Calculated properties

[a mean-field microkinetic model on optB88-vdW//rev-vdW-DF2 (worse than guessing on published processes)] thermal ALD of Rh on Rh(100) from Rh(CH2CHCH2)3, then H2, doses: 10 Pa for 2 s then 100 Pa for 10 s, with 5 s purges (remark: this model missed its lab check; the precursor already loosens a ligand as it lands; the model has no sink for the precursor's carbon, so any that stays limits growth; saturation is unsure, as dense layers rebuild the surface): ALD window start temperature (temperature scan 50 to 400 °C) = 50 °C